Simulation summary

- Mn3 Pt1 Zn4 (Cmmm), spin-unpolarized: r2SCAN density of states within about 0.4 eV of the Fermi level 1.022 states/eV per atom
- Pt3TeSe5 (P31m): LDA (remark: doubtful: it includes the strain energy of another functional's geometry) energy of formation -0.30 eV/atom
- As1 In2 P1 (P4̄m2), [001] axis strained by +2.25%, remaining dimensions unchanged: PBEsol lowest optical phonon at the zone centre (negative if imaginary) 60.93 cm⁻¹
- In3 La1 (Pm3̄m): PET-OMAD-S (machine-learned potential) bulk modulus 58 GPa
- Ag1 O2 Y1 (P6₃/mmc): r2SCAN calculated band gap 2.89 eV
- C6 Ta2 W3 Zr1 (Cm), uniaxial strain ∥ [010]: +0.8%: PET-OMat-S (machine-learned potential) volume 11.2 Å³/atom
- Ge1 Ni2 Pt2 Si3 (Pm): AM05 density of states within about 0.2 eV of the Fermi level 0.242 states/eV per atom
- O2 Zr1 (P4₂/nmc): LDA (remark: doubtful: it includes the strain energy of another functional's geometry) energy of formation -3.82 eV/atom; vs lab value: O2 Zr1 (α, monoclinic, P21/c): formation enthalpy -263.04 kcal/mol (single crystal, 298.15 K)
- Ge1 Si1 Sn1 (Imm2), biaxial ε∥ = -1.6%, (100) plane: PBEsol volume 24.7 Å³/atom
- Heusler MgNi₂In (Fm3̄m), biaxial ε∥ = -0.75%, (001) plane: PBEsol density of states at the Fermi level 0.600 states/eV per atom, mean Fermi velocity 5.876 10⁵ m/s
- Pd1 Pt1 Rb4 (R3̄m), in the K₄PtPd lattice: PBEsol0 calculated band gap 1.83 eV
- Hf1 O8 Si2 Zr1 (I4̄m2): HSE06 calculated smallest direct gap 7.038 eV